First-principles data

Compound	Symmetry	Case	Method	Remark	Result
WGe$_2$	#139	-	PET-OMAD-S (machine-learned potential)	-	lowest ω$_{opt}$(Γ) (< 0 if imaginary) 167.1 cm⁻¹
1T-TaS$_2$	-	-	DFT (LDA)	-	lowest ω$_{opt}$(Γ) (< 0 if imaginary) 227.3 cm⁻¹
rock-salt GeC	#225	+1.5% biaxial strain in the (001) plane	DFT-PBEsol	-	lowest ω$_{opt}$(Γ) (< 0 if imaginary) 29.47 cm⁻¹
cinnabar-type HgTe	-	-	DFT-PBE	-	lowest ω$_{opt}$(Γ) (< 0 if imaginary) 16.77 cm⁻¹
InAs	-	-4.5% biaxial strain in the (001) plane	RPBE	-	lowest ω$_{opt}$(Γ) (< 0 if imaginary) 201.7 cm⁻¹
GeSiC$_2$	#156	-	DFT-r2SCAN	-	lowest ω$_{opt}$(Γ) (< 0 if imaginary) 214.0 cm⁻¹; mean high-frequency relative permittivity 7.054; long-wavelength index of refraction (isotropic average) 2.656; Δn (n$_e$ − n$_o$) 0.079
TiC$_2$O$_6$	#21	-	optB88-vdW	-	lowest ω$_{opt}$(Γ) (< 0 if imaginary) -115.3 cm⁻¹
Zr$_2$ThO$_6$	#12	on the lattice of ThTi2O6	DFT-r2SCAN	-	lowest ω$_{opt}$(Γ) (< 0 if imaginary) -95.62 cm⁻¹; mean high-frequency relative permittivity 4.327; long-wavelength index of refraction (isotropic average) 2.080
3C-SiC	-	+3% uniaxial strain along [110], other dimensions held	Vashishta (force field)	-	lowest ω$_{opt}$(Γ) (< 0 if imaginary) 810.1 cm⁻¹
Pb5S3Te2	I4/mmm	-	PET-MAD-S 1.6 (machine-learned potential)	-	lowest ω$_{opt}$(Γ) (< 0 if imaginary) -68.38 cm⁻¹
Ge$_2$SSe	-	atomically thin sheet, +1% biaxial strain in its plane	DFT-PBE	doubtful: it relaxed to a cell whose proportions differ from the given one's by over 8%	lowest ω$_{opt}$(Γ) (< 0 if imaginary) 78.66 cm⁻¹
Au$_4$NBr	#215	-	r²SCAN+rVV10	-	lowest ω$_{opt}$(Γ) (< 0 if imaginary) 29.25 cm⁻¹